Simulation summary

crystal	symmetry	case	functional	remark	result
the reaction RuCp2* + H* → Ru(Cp)* + CpH* on Al-terminated RuAl(100)	-	-	harmonic transition-state theory on r2SCAN+rVV10//rev-vdW-DF2	the same calculation in rev-vdW-DF2 missed its lab check on barriers; the path may rise further; only an estimate, as no saddle converged	log10 of the forward rate constant in s⁻¹ (200 °C, per site at unit coverages) -6.0; log10 of the forward rate constant in s⁻¹ (300 °C, per site at unit coverages) -3.0; log10 of the forward rate constant in s⁻¹ (400 °C, per site at unit coverages) -0.9; log10 of the backward rate constant in s⁻¹ (300 °C, per site at unit coverages) -16.5
3R-molybdenum disulfide	R3m, #160	P substitutional on S, 3a site, CN = 3 (Mo), d_avg = 2.40 Å	DD-RSH-CAM	this method missed its lab check	highest stable charge 0.00 e; lowest stable charge -1 e
diamond-cubic Ge	Fd-3m	Pt on Ge's site, neutral	r2SCAN	rough, as its electronic state depends on the k-points	displacement of Pt from the lattice site 0.13 Å
W	Im-3m	Bi on W's site	r2SCAN + defect scattering theory	spin-orbit coupling would change it	residual resistivity in the dilute limit 9.91 μΩ cm per at.%
perovskite superlattice with SrTiO3 and BaTiO3 layered parallel to the (110) plane	-	3 and 1 cation planes in turn, stress-free, space group Pm, pseudocubic axes a ≤ b	r2SCAN+rVV10	not checked against measurements; functionals disagree on how polar it is; omits the quantum motion that keeps real SrTiO3 non-polar	mean polar displacement of Ti along a 0.066 Å; mean polar displacement of Ti along b 0.066 Å; mean polar displacement of Ti along c 0.037 Å
amorphous InGaZnO4 generated with a cooling rate of 270 K/ps	-	O atom (bonded to 1 In and 2 Ga at 1.90 to 2.08 Å), sample 4, generated by quenching, no defect introduced	HSE06 on r2SCAN geometries	such values missed their lab check; a learned potential made the glass	quadrupole coupling C_Q of ¹⁷O 5.29 MHz
CNH2 adsorbed on the Al/Ni-terminated NiAl(110) surface	-	-	r2SCAN+rVV10//rev-vdW-DF2	the same calculation in rev-vdW-DF2 missed its lab check	formation energy (against CH4(g), NH3(g) and H2(g)) 1.99 eV
the reaction CHNH* → CNH* + H* on Cu(111)	-	-	optB88-vdW//rev-vdW-DF2	not checked against measurements	reaction energy (each species adsorbed separately) 0.17 eV
dissociative electron attachment to gas-phase GeFI3 yielding GeFI2⁻ + I	-	-	CCSD(T)//ωB97X-D3(BJ)	not checked against measurements	thermochemical threshold energy at 0 K -1.38 eV
alpha-cristobalite SiO2 (101) surface, single silanol coverage 4.9 /nm²	-	reaction O-Mg(C5H5)* + NH3 → O-Mg(NH2)* + CpH (co-reactant's ligand exchange; following O-H* + MgCp2 → O-Mg(C5H5)* + CpH; the grafted Mg is bonded to one O and one OH of the surface), in-plane supercell area 1.63 nm²	RPBE//r2SCAN+rVV10	not checked against measurements	adsorption energy before reaction (negative if bound) -0.61 eV; reaction energy (from the separated reactants to the separated products, at the best site found) 0.74 eV
the gas-phase dissociation RhCp(chd)⁺ → RhCp⁺ + chd	-	chd: 1,3-cyclohexadiene	ωB97M-V//ωB97X-D3(BJ)	not checked against measurements	dissociation energy at 0 K 3.04 eV
rutile tin dioxide	P42/mnm, #136	Fe substitutional on Sn, charge 0, spin 2, about D2h symmetry, nucleus: O with 3 Sn at 2.05 to 2.07 Å, 4.69 Å from the atom with the most spin, mean of 2 alike	DD-PBE0 on HSE06 geometries	-	isotropic ¹⁷O hyperfine coupling a -1.81 MHz; axial ¹⁷O hyperfine coupling b (A∥ = a + 2b) -0.37 MHz; quadrupole coupling eQVzz/h of ¹⁷O 6.51 MHz; net spin on the atom (in its Voronoi cell) 0.008 electrons
bare Ir(111)	-	N atom (bonded to 2 C and Si; one of 3 alike) of intact adsorbed SiH(NMe2)3, coverage 0.98 per nm²	r2SCAN+rVV10	at best metastable, as a reacted form is lower	bond length N-C 1.45 Å; bond length N-Si 1.69 Å; height above the adsorbate-free surface's top heavy atom 3.8 Å
free-standing HfO2 slab (parent phase: monoclinic P21/c, orientation: (-101), cation layers: 6)	-	clean surface	r2SCAN+rVV10	not checked against measurements	surface energy (mean of both faces) 1.8 J/m2; energy relative to the bulk monoclinic (P21/c) phase 645.1 meV per cation; magnitude of the difference between its faces' vacuum levels 0.00 eV
near-interface trivalent silicon (two Si back bonds, one O back bond), SiO2 on Si(001)	-	1.2 Å into the Si from interface 1, total charge 0, reaction: Si-H + HF → Si-F + H2	RPBE	one path at one site in one model; not checked against measurements	energy of the transition state relative to the neutral passivated site alone and HF in the gas 1.44 eV; energy of the final state relative to the neutral passivated site alone and HF in the gas -1.02 eV; reaction energy from separated reactants to separated products -1.11 eV
alpha-alumina	R-3c, #167	pair made of a H interstitial and a N substitutional on O, charge +1, spin 1/2, about C1 symmetry, nucleus: O with 4 Al at 1.87 to 1.99 Å, 2.55 Å from the atom with the most spin	PBEsol on HSE06 geometries	-	isotropic ¹⁷O hyperfine coupling a -12.3 MHz; axial ¹⁷O hyperfine coupling b (A∥ = a + 2b) -15.0 MHz; quadrupole coupling eQVzz/h of ¹⁷O 2.52 MHz; net spin on the atom (in its Voronoi cell) 0.091 electrons